According to DFT (PBE), PbBr2 (P42/mnm) (+1% (001) biaxial strain, out-of-plane dimension fixed) has a hole mass (harmonic mean over directions) of 0.980 m_e.

According to DFT (PBEsol), Pb2ZrTiO6 (P4/mmm) (at a pressure of 7.5 GPa) has a hole mass (harmonic mean over directions) of 0.402 m_e.

At the r2SCAN meta-GGA level, Ga7P4As2Sb (Cm) (remark: doubtful) shows a hole mass (harmonic mean over directions) of 0.203 m_e.

At the r2SCAN meta-GGA level, SnSiO4 (P21) (ε_[100] = +1.2%, uniaxial) (remark: doubtful) shows a hole mass (harmonic mean over directions) of 4.512 m_e.

According to DFT (PBEsol), InGaAl4P6 (C222) (ε_[010] = -1.5%, uniaxial) has a hole mass (harmonic mean over directions) of 0.301 m_e, an energy relative to the unstrained cell of 1.143 meV/atom and a uniaxial stress, positive in tension of -1.115 GPa.

At the DFT (PBEsol) level, YSc2InN4 (R-3m) (ε_[0001] = -2.4%, uniaxial) shows a hole mass (harmonic mean over directions) of 0.558 m_e, an energy relative to the unstrained cell of 7.399 meV/atom and a uniaxial stress, positive in tension of -7.773 GPa.

At the LDA (VWN) level, ZrNBr (Pmmn) (on the lattice of ZrNI) shows a hole mass (harmonic mean over directions) of 0.820 m_e.

According to r2SCAN meta-GGA, Cu2HgCl4 (I-42m) (remark: doubtful: the gap is so narrow that the bands may be inverted) has a hole mass (harmonic mean over directions) of 0.699 m_e.

At the DFT (PBE) level, ZrGeO4 (Pmmn) shows a hole mass (harmonic mean over directions) of 1.794 m_e.

According to DFT (PBE), SnSiC2 (P-4m2) (ε_[100] = +1.6%, uniaxial) has a hole mass (harmonic mean over directions) of 0.369 m_e, an energy relative to the unstrained cell of 3.056 meV/atom and a uniaxial stress, positive in tension of 4.788 GPa.

At the PBE+D3(BJ) level, ScNbP2I2 (Pm) shows a hole mass (harmonic mean over directions) of 0.541 m_e, a shear modulus (Hill average) of 13.99 GPa, a Young's modulus (Hill average) of 34.80 GPa and a Poisson's ratio (Hill average) of 0.244.

At the DFT (PBEsol) level, Sc2GaAlO6 (Cm) (on the lattice of In2GaAlO6) (remark: doubtful) shows a hole mass (harmonic mean over directions) of 2.405 m_e.

According to DFT (PBEsol), alpha-Ga2O3 (ε_[11-20] = -1.2%, uniaxial) (remark: doubtful) has a hole mass (harmonic mean over directions) of 1.318 m_e.

At the DFT (PBE) level, ScY2AlO6 (R3) (remark: doubtful) shows a hole mass (harmonic mean over directions) of 2.342 m_e.

At the DFT (PBE) level, CaBrCl (P2/m) ((001)-plane biaxial strain: -1.2%) (remark: doubtful) shows a hole mass (harmonic mean over directions) of 1.651 m_e.

According to DFT (PBE), ZnSiS3 (R3c) has a hole mass (harmonic mean over directions) of 0.659 m_e.

According to PBE+D3(BJ), K2SnBr6 (P4/mnc) has a hole mass (harmonic mean over directions) of 1.258 m_e.

According to AM05, InGaO3 (Cm) ([010]–[100] shear strain: +2.25%) (remark: doubtful) has a hole mass (harmonic mean over directions) of 3.810 m_e.

According to DFT (PBEsol), Al3As2Sb (I-4m2) has a hole mass (harmonic mean over directions) of 0.209 m_e.

At the DFT (PBE) level, Ca2TiSiO6 (P4/mmm) (remark: doubtful) shows a hole mass (harmonic mean over directions) of 1.081 m_e.

According to r2SCAN meta-GGA, Cd2ZnSeTe2 (Imm2) (+3% (100) biaxial strain, out-of-plane dimension fixed) has a hole mass (harmonic mean over directions) of 0.194 m_e, an energy relative to the unstrained cell of 16.64 meV/atom and a mean in-plane stress, positive in tension of 2.868 GPa.

According to PBE+D4, Sr2CaF6 (Immm) (at 5 GPa) (remark: doubtful) has a hole mass (harmonic mean over directions) of 2.336 m_e.

At the DFT (PBEsol) level, In3AlP4 (R3m) (in the In3AlAs4 lattice) shows a hole mass (harmonic mean over directions) of 0.097 m_e.

At the PW91 level, ScLiF4 (R-3m) (remark: doubtful) shows a hole mass (harmonic mean over directions) of 2.496 m_e.

At the PBEsol+D3 level, Ga3AlP4 (P3m1) (in the Ga3AlAs4 lattice) shows a hole mass (harmonic mean over directions) of 0.214 m_e.

At the DFT-LDA level, SnSb2O6 (R3) (ε_[11-20] = +1.5%, uniaxial) (remark: doubtful) shows a hole mass (harmonic mean over directions) of 2.254 m_e.

According to DFT (PBEsol), La2YAlO6 (P4/mmm) (remark: doubtful) has a hole mass (harmonic mean over directions) of 0.681 m_e.

At the GLLB-SC level, a sheet of SnSe (remark: doubtful) shows a hole mass (harmonic mean over directions) of 0.111 m_e.

According to r2SCAN meta-GGA, SiO2 (I4/mmm) ((001)-plane biaxial strain: +1.5%) (remark: doubtful) has a hole mass (harmonic mean over directions) of 1.575 m_e.

At the DFT (PBEsol) level, CdZn2S2Se (P3m1) (in the MgZn2S2Se lattice) shows a hole mass (harmonic mean over directions) of 0.283 m_e.

At the DFT (PBEsol) level, a two-dimensional (2D) nanosheet of SnSe2 (strained +6% along both in-plane axes) (remark: doubtful) shows a hole mass (harmonic mean over directions) of 1.652 m_e.

According to DFT-LDA, ScZnGaO4 (R3m) (remark: doubtful) has a hole mass (harmonic mean over directions) of 1.286 m_e.